With r2SCAN+rVV10, we obtain for the reaction [C7H5O2]* + MoO2Cl2 → Cl* + [C7H5O2]MoO2Cl at a full inhibitor layer of benzoic acid (bound by PhCOOH + NH2* → C7H5O2* + NH3; 4.3 per nm²), less one molecule per cell, on amorphous Si₃N₄ surface with 4.3 NH₂ nm⁻² and 4.3 NH nm⁻² (1.16 nm² surface unit cell) (remark: an unconfirmed saddle; one patch of a glass that a learned potential made; the slab has a lower form) a partial charge of the reacting Si atom at the transition state from Bader analysis of 3.11 e, a partial charge of the reacting O atom at the transition state from Bader analysis of -1.24 e, a partial charge of the reacting Mo atom at the transition state from Bader analysis of 2.58 e and a partial charge of the reacting Cl atom at the transition state from Bader analysis of -0.75 e.

With r2SCAN+rVV10, we obtain for the reaction MoOCl4 → MoOCl3* + Cl* (opening one of the surface's Si-O bonds) on (101)-oriented α-cristobalite SiO₂ capped with 4.9 Cl atoms per nm² of surface (1.63 nm² surface unit cell) a partial charge of the reacting Si atom at the transition state from Bader analysis of 3.31 e, a partial charge of the reacting O atom at the transition state from Bader analysis of -1.63 e, a partial charge of the reacting Mo atom at the transition state from Bader analysis of 2.36 e and a partial charge of the reacting Cl atom at the transition state from Bader analysis of -0.76 e.